According to r2SCAN meta-GGA, Ag3TlGa2S6 (I-4, no. 82) has a mean atomic volume of 22.9 Å³ per atom.
According to PET-OMat-S (machine-learned potential), Pt4GeTe5 (R-3m, no. 166) has a mean atomic volume of 22.5 Å³ per atom.
According to OFR2, Cr4Al (I4/m, no. 87) has a mean atomic volume of 11.6 Å³ per atom.
At the SevenNet-l3i5 (machine-learned potential) level, CrPt2Zn (P4/mmm, no. 123) (remark: doubtful: it relaxed to a cell whose proportions differ from the given one's by over 8%) shows a mean atomic volume of 14.5 Å³ per atom.